{"formula": "In3P2As", "sg": "Pm", "case": "neutral indium on the arsenic site (site 2 of 2), 24-atom simulation cell, with respect to the elemental phases", "xc": "PBEsol", "remark": "doubtful", "energy of formation [eV]": 2.0}
{"formula": "FeIr4Co3", "sg": "I4/mmm", "case": "neutral iridium on the cobalt site (next to 4 Fe and 8 Ir), 32-atom simulation cell, with respect to the elemental phases", "xc": "r²SCAN", "energy of formation [eV]": -0.3}